## a-InGaZnO (In:Ga:Zn = 5:1:6), In atom (with a share of the trapped electrons; neighbours O at 2.08, 2.24 and 2.26 Å; nearest metal In at 2.93 Å; 1.35 Å from the defect) at an O vacancy (charge 0; the missing O was bonded to 3 In; nearest metals In at 1.3 Å, In at 2.2 Å, In at 3.0 Å, Zn at 3.3 Å and In at 3.3 Å)
LAK ΔSCF on r2SCAN geometries results
remark: not checked against measurements; a learned potential made the glass; includes a lasting rearrangement of the glass
XPS chemical shift ΔE<sub>b</sub> of the In 3d level relative to its mean in the defect-free film: -0.35 eV

## Nb(N(CH3)2) adsorbed on Si-terminated NbSi2(10-12)
optB88-vdW//rev-vdW-DF2 results
remark: the same calculation in rev-vdW-DF2 missed its lab check
formation energy taking Nb(s), CH<sub>4</sub>(g), NH<sub>3</sub>(g) and H<sub>2</sub>(g) as the reference states: 0.64 eV

## a-In-Ga-O (cation ratio In:Ga = 1:1), O atom (bonded to 2 In and 2 Ga; 2.71 Å from the defect) at an O vacancy holding one H (charge -1; as H on metal; the missing O was bonded to 1 In and 2 Ga; nearest metals Ga at 1.9 Å, Ga at 2.0 Å, In at 2.2 Å, In at 3.1 Å and Ga at 3.2 Å)
LAK on r2SCAN geometries results
remark: such values missed their lab check; a learned potential made the glass; it may ionize in a larger cell; metals trap two of the electrons, and in HSE06 such forms are almost never as stable as charge +1
¹⁷O quadrupolar coupling constant C_Q: -1.66 MHz

## clean InP(110), reaction Hf(NMe2)4 → Hf(NMe2)3* + NMe2* (dissociative adsorption), 1.47 nm² cell
HSE06-D3(BJ)//r2SCAN+rVV10 results
remark: not checked against measurements
adsorption energy of the reactant before it reacts (negative values mean binding): -2.29 eV
E<sub>rxn</sub> (product vs. separated reactants): -1.38 eV
reaction energy relative to the separated reactants, product at the best site found: -1.80 eV